optB88-vdW//rev-vdW-DF2 predicts that the reaction PO* → O* + P* on Ru(10-15) (remark: the same calculation in rev-vdW-DF2 missed its lab check) has an activation barrier from the adsorbed reactant of 0.48 eV. r²SCAN+rVV10//rev-vdW-DF2 predicts that on Mo(111), the step BH2OC(CH3)(CHC(CH3)(O))(a) → acac(a) + BH2(a) (acac: acetylacetonate) (remark: the same calculation in rev-vdW-DF2 missed its lab check) has an activation barrier from the adsorbed reactant of 0.33 eV and an energy of the transition state relative to the gas-phase reactant of -3.16 eV.